Simulation summary

[ωB97M-V with measured sublimation enthalpies and rev-vdW-DF2's formation energy of the solid] reaction 6 Al(N(CH3)2)3(g) + 1/2 [ScCl3]2(g) → Al3Sc(s) + 3 AlCl(g) + 18 CH3NCH2(g) + 9 H2(g) (remark: this method missed its lab check): reaction enthalpy at 298 K = 29.69 eV
[HSE06 on r2SCAN geometries] amorphous In-Ga-Zn oxide (In:Ga:Zn = 5:1:6), Zn atom (bonded to 4 O; 3.72 Å from the defect) at an O vacancy (charge +2; the missing O was bonded to 4 In; nearest metals In at 1.7 Å, In at 2.1 Å, In at 2.3 Å, In at 2.5 Å and Zn at 3.2 Å) (remark: such values missed their lab check; a learned potential made the glass; includes a lasting rearrangement of the glass): quadrupole coupling C_Q of ⁶⁷Zn = 24.1 MHz
[PBEsol (partly with r2SCAN force constants) + T-matrix and Boltzmann transport] cubic BAs, Fe_B defect, charge 0, 1 unpaired e⁻, defect conc. 1E20/cm³ (remark: the same calculation in r2SCAN missed its lab check; leaves out scattering by the defect's spin or reorientation; rough, as its spin state depends on the k-points): mean phonon-defect scattering rate from the mass change alone (1.5 THz) = 0.10 ns⁻¹, mean phonon-defect scattering rate from the mass change alone (2 THz) = 0.36 ns⁻¹, mean phonon-defect scattering rate from the mass change alone (3 THz) = 3.0 ns⁻¹, mean phonon-defect scattering rate from the mass change alone (4 THz) = 21 ns⁻¹, mean phonon-defect scattering rate from the mass change alone (6 THz) = 13 ns⁻¹, mean phonon-defect scattering rate from the mass change alone (8 THz) = 5.5 ns⁻¹
[LAK on r2SCAN geometries] amorphous In-Ga-Zn oxide (In:Ga:Zn = 3:1:1), In atom (bonded to 6 O at 2.17 to 2.30 Å), defect-free, quenched sample 2 (remark: such values missed their lab check, which had only other elements; a learned potential made the glass; the sign means little, as η is near 1): quadrupole coupling C_Q of ¹¹⁵In = 103 MHz
[optB88-vdW//rev-vdW-DF2] CHNH2/Co(0001) adsorption system (remark: the same calculation in rev-vdW-DF2 missed its lab check): formation energy (against CH4(g), NH3(g) and H2(g)) = 1.17 eV
[r2SCAN+rVV10] α-SnO, rhenium on the tin site (remark: the spin is unsure): unpaired electrons (charge 0) = 3, local moment on the Re atom (charge 0, in its PAW sphere) = 2.46 μB
[CCSD(T)//ωB97X-D3(BJ)] gas-phase dissociative ionization e⁻ + ZnEt(OEt) → Zn(OEt) + C2H5⁺ + 2 e⁻ (remark: not checked against measurements): thermochemical threshold energy at 0 K = 11.17 eV
[transition-state theory on r2SCAN+rVV10] amorphous WO3 with 4.1 OH/nm² (model of the native oxide on W), reaction Hf(NO3)4 → Hf(NO3)3* + NO3*, 1.46 nm² periodic slab, gas held at 10 Pa (remark: this method missed its lab check on sticking probabilities; one patch of a glass that a learned potential made; the saddle covers only part of the step; with estimated vibrations): log10 of the prefactor of the reaction from the adsorbed state in s⁻¹ (250 °C) = 14.3, log10 of the rate constant of the reaction from the adsorbed state in s⁻¹ (250 °C) = 7.2
[optB88-vdW//rev-vdW-DF2] *MoO(NH3)Cl3 → *MoO(HCl)(NH2)Cl2 on β-Mo2N(001) (Mo/N termination) (remark: the same calculation in rev-vdW-DF2 missed its lab check): activation barrier from the adsorbed reactant = 1.40 eV
[r2SCAN with semicore states] amorphous In-Ga-Zn oxide (In:Ga:Zn = 3:1:2), Zn atom (bonded to 4 O at 1.93 to 2.03 Å), defect-free, quenched sample 2 (remark: such values missed their lab check; a learned potential made the glass): quadrupole coupling C_Q of ⁶⁷Zn = -12.7 MHz
[scalar-relativistic r2SCAN] pair of neutral He and Na atoms in vacuum, for the lowest state found, signed by the polarity of the sodium end: dipole moment (0.6 Å apart) = -1.31 D, dipole moment (0.7 Å apart) = -1.82 D, dipole moment (0.8 Å apart) = -2.13 D, dipole moment (0.9 Å apart) = -2.33 D, dipole moment (1 Å apart) = -2.50 D, dipole moment (1.1 Å apart) = -2.64 D
[ωB97X-D3(BJ)] gaseous AsI2⁺, singlet, cation of: arsenic diiodide: Hirshfeld charge on the As atom = 0.46 e, Hirshfeld charge on each I atom = 0.27 e